Calculated properties

Within DD-RSH-CAM, N on O's site in LaCuOS in P4/nmm (remark: further charges may be stable) is found to have a transition level above valence band (+1/-1) of 0.25 eV and a transition level below conduction band (+1/-1) of 3.30 eV.
Within r²SCAN+U, Gd2Mo2O7 in I41/a, tetragonal is found to have a volume of 12.7 Å³/atom.
Within DFT (r2SCAN), Nb6O(010) surface in C2/m, monoclinic (2 Nb termination above 2 Nb) is found to have a work function of 3.46 eV.
Within r²SCAN+U, BaYMn2O5 in P4/nmm, tetragonal is found to have a formation energy of -2.84 eV/atom.